{"compound": "LiSiBO4", "space_group": "#82", "method": "HSE06", "strongest infrared line in HSE06 [cm⁻¹]": 977, "strength of the strongest infrared line in HSE06 [km/mol per formula unit]": 2636, "strength per volume of all the infrared lines in HSE06 [km/mol per Å³]": 87.82, "share of the strongest infrared line in the strength of all, in HSE06 [%]": 46, "highest vibration at Γ, without the longitudinal shift, in HSE06 [cm⁻¹]": 1014}
{"compound": "La2MgMnO6", "space_group": "R-3", "method": "HSE06", "strongest infrared line in HSE06 [cm⁻¹]": 376, "strength of the strongest infrared line in HSE06 [km/mol per formula unit]": 2123, "strength per volume of all the infrared lines in HSE06 [km/mol per Å³]": 81.39, "share of the strongest infrared line in the strength of all, in HSE06 [%]": 23, "highest vibration at Γ, without the longitudinal shift, in HSE06 [cm⁻¹]": 735}
{"compound": "cristobalite-type phosphorus oxynitride", "space_group": "#24", "method": "HSE06", "strongest infrared line in HSE06 [cm⁻¹]": 1280, "strength of the strongest infrared line in HSE06 [km/mol per formula unit]": 1316, "strength per volume of all the infrared lines in HSE06 [km/mol per Å³]": 107.46, "share of the strongest infrared line in the strength of all, in HSE06 [%]": 32, "highest vibration at Γ, without the longitudinal shift, in HSE06 [cm⁻¹]": 1315}